According to r2SCAN, the (10-10) face of NiCuAl4 in P-3m1, No. 164 (7.3 Å film) has an electron work function of 4.32 eV.
According to r²SCAN+SOC, the (100) surface of In4SbTe3 in I4/mmm (9.2 Å film) has an electron work function of 4.36 eV.
According to rVV10, the (010) face of PuNiC2 in Amm2, No. 38 (9.0 Å film) has an electron work function of 3.86 eV.
At the rev-vdW-DF2 level, a (100) thin film of SrScSn (about 7 Å thick (on the ordered crystal's own axes)) shows an electron work function of 3.43 eV.
At the HISS level, the (11-20) face of YScSe2 in P-3m1, No. 164 (9.5 Å film) shows an electron work function of 2.69 eV.
At the r2SCAN level, a (110) film of TaAuAg (about 8 Å thick) shows an electron work function of 4.44 eV.
At the vdW-DF3-opt2 level, the (001) surface of Au6Cu5In in P2/m (19.9 Å film) shows an electron work function of 5.28 eV.
According to r2SCAN, the (110) face of HfGe2 (hafnium digermanide) in Cmcm, No. 63 (3.7 Å film) has an electron work function of 3.65 eV.
At the HISS level, a (100) thin film of Zn2InAl2 (about 10 Å thick (on the ordered crystal's own axes), with Tl for the outermost In) shows an electron work function of 4.41 eV.
At the r2SCAN level, the (10-10) face of CoNiGe in P-62m, No. 189 (22.8 Å film) shows an electron work function of 4.65 eV.
At the r2SCAN level, the (110) face of V2MoCr in P4/mmm, No. 123 (6.3 Å film) shows an electron work function of 4.77 eV.
At the r2SCAN level, the (001) face of FeIr2Ni8 in C2/m, No. 12 (10.9 Å film) shows an electron work function of 4.55 eV.
At the TM level, the (11-20) surface of Ba2Pt in R-3m (9.0 Å film) shows an electron work function of 2.36 eV.
At the HISS level, a (001) film of Ca3InGa (about 8 Å thick ({110} on the underlying tetragonal axes), with Li for the outermost Ca) shows an electron work function of 3.64 eV.
At the LDA level, a nanosheet of HfTaV2S8 in P2/m, No. 10 (2 layers) shows an electron work function of 5.87 eV.
At the PBEsol level, the (110) surface of Ba3Ag5 in Cmcm (8.9 Å film) shows an electron work function of 2.65 eV.